DFT results

* RhCu$_4$ (No. 87): SevenNet-l3i5 (machine-learned potential) minimum optical phonon frequency ω$_{min}$ at the Γ point (imaginary modes negative) 122.8 cm^-1
* TaTiGe (No. 139): SevenNet-0 (machine-learned potential) minimum optical phonon frequency ω$_{min}$ at the Γ point (imaginary modes negative) 113.3 cm^-1
* Cd4SSeTe2 (#115): DFT-PBEsol minimum optical phonon frequency ω$_{min}$ at the Γ point (imaginary modes negative) 29.02 cm^-1
* Ti2NbSb (P4/mmm): DFT-PBEsol minimum optical phonon frequency ω$_{min}$ at the Γ point (imaginary modes negative) 141.7 cm^-1